Calculated properties

According to PET-OMAD-S (machine-learned potential), BaO₃P (#14) (+3% uniaxial strain along [100]) has a mean atomic volume of 17.7 Å³/atom.
At the GW (G0W0@PBE) level, the indium gallium aluminum sulfide In₂GaAlS₆ (#187) shows a calculated band gap of 1.24 eV.
According to PBE, the rubidium nickel fluoride Rb₂NiF₆ (#225) has a formation energy from the elements of -2.22 eV atom⁻¹.
According to LDA, InSbSe₂Te (#160) has a formation energy from the elements of -0.28 eV atom⁻¹.